Calculated properties

crystal; functional; remark; density [g/cm³]; Young's modulus [GPa]; mean coordination; mean bond length [Å]; formation energy [eV/atom]
Ge₀.₁₁As₀.₂₉Te₀.₂₅Se₀.₃₅ glass; r2SCAN+rVV10; a learned potential made the glass; 4.736; 17.5; 2.54; 2.509; -0.0160